{"formula": "cubic yttrium oxide", "case": "Ca_{Y} center, q = 0, S = 1/2, 6-fold coordinated Y site with a mean O–Y distance of 2.28 Å, approximate C1 symmetry", "xc": "DFT-HSE06", "remark": "a lower, rearranged state exists", "total net spin on calcium atoms [electrons]": 0.00, "total net spin on oxygen atoms [electrons]": 1.02, "total net spin on yttrium atoms [electrons]": -0.03}
{"formula": "near-interface N vacancy in Al2SiO5/GaN(0001)", "case": "in GaN, 0.8 Å from interface 2 (GaN (000-1), N face, against Al2SiO5), 3 Ga + 1 Si neighbours", "xc": "DFT-HSE06", "remark": "one site in one model; one charge is only metastable; this method missed its lab check; includes rebonding", "ET,vert(-2→-1) − EV(GaN) [eV]": 3.39, "lattice relaxation energy following the vertical -2 → -1 transition [eV]": 0.82, "1D configuration coordinate offset ΔQ, charge states -1/-2 [amu^½ Å]": 3.8}